HSE06 hybrid DFT predicts that CsNaOsO4 [I-4] (-1.5% biaxial strain in the (100) plane, other dimensions held) has a calculated E_g of 2.6 eV. DFT (PBEsol) gives ZnMg3SeTe3 [Pmm2] an average high-frequency dielectric constant of 6.182 and an orientationally averaged refractive index in the long-wavelength limit of 2.486.